Pt₂Ag₅Au₅ (C2/m) was studied in DFT (r2SCAN), where its field gradient Vzz (Pt) equals -2.92 ×10²¹ V/m² and its field gradient's asymmetry (Pt) equals 0.21.

Hole-type charge carriers in CdC₄N₂H₄Cl₂ (C2/m) was studied in HSE06 + spin-orbit coupling, where its Seebeck coefficient at 900 K (doping 1e+18 per cm³) equals 783 μV/K, its Seebeck coefficient at 900 K (doping 1e+19 per cm³) equals 585 μV/K, its Seebeck coefficient at 900 K (doping 1e+20 per cm³) equals 387 μV/K and its Seebeck coefficient at 900 K (doping 1e+21 per cm³) equals 193 μV/K.

FePd2 (Immm) was studied in r²SCAN + spin-orbit coupling, where its orbital moments (spins along c, Fe) equals 0.066 μB, its orbital moments (spins along c, Pd) equals 0.033 μB, its orbital moments (spins along b, Fe) equals 0.057 μB and its orbital moments (spins along b, Pd) equals 0.026 μB.

SmScO3 (Pnma) was studied in DFT (r2SCAN), where its electron polaron mass equals 8.4 m_e.

ZrIrPdZn (I-4m2) was studied in DFT (r2SCAN), where its quadrupole coupling size (Ir) equals 57.1 MHz and its highest NQR line (Ir) equals 28.5 MHz.

CuAuSn₆ (C2/m) was studied in DFT (r2SCAN), where its quadrupole coupling size (Au) equals 108 MHz and its highest NQR line (Au) equals 54.9 MHz.

Within r²SCAN+rVV10 with HSE06 band edges, the Bi₂Se₃O₁₀(11-1)/InAs(110) heterojunction is found to have a conduction offset (film less substrate) of 1.92 eV.

The 197Au Mössbauer spectrum of Hf2TiAuC (P4/mmm) was studied in DFT (r2SCAN), where its quadrupole splitting (Au) equals -0.50 mm/s, its field gradient Vzz (Au) equals -4.69 ×10²¹ V/m² and its field gradient's asymmetry (Au) equals 0.00.

V₇Si (I4/mmm) was studied in DFT (r2SCAN), where its plasma frequency equals 3.37 eV, its rms Fermi velocity equals 2.05 ×10⁵ m/s, its resistivity times mean free path equals 9.82 ×10⁻¹⁶ Ω m², its lowest plasma frequency equals 2.79 eV, its highest plasma frequency equals 3.63 eV and its resistivity times mean free path along best axis equals 8.75 ×10⁻¹⁶ Ω m².

Mg2InWO6 (P1) was studied in r²SCAN+U, where its rms displacement along one axis at 0 K (Mg) equals 0.050 Å, its rms displacement along one axis at 0 K (In) equals 0.032 Å, its rms displacement along one axis at 0 K (W) equals 0.026 Å and its rms displacement along one axis at 0 K (O) equals 0.053 Å.

Ti3Co4Ga (R-3m) was studied in r²SCAN + spin-orbit coupling, where its magnetic anisotropy constant equals -0.0069 MJ/m³ and its magnetic anisotropy energy equals -0.0011 meV per magnetic atom.

Within r²SCAN+U+rVV10, KCuHgCl₅ (C2/c) is found to have a field gradient Vzz (Hg) of -18.4 ×10²¹ V/m², a field gradient's asymmetry (Hg) of 0.39, a quadrupole coupling size (Hg) of 172 MHz and a highest NQR line (Hg) of 88.1 MHz.